Simulation summary

We ran MACE-MPA-0 (machine-learned potential) on LiNbRhAl (space group F-43m) and found that its incompressibility is 164 GPa.
When Al4N2PSb (space group Cm) (on the lattice of Ga4N2PSb) is calculated with r2SCAN+rVV10, the computed electronic band gap is 0.0 eV.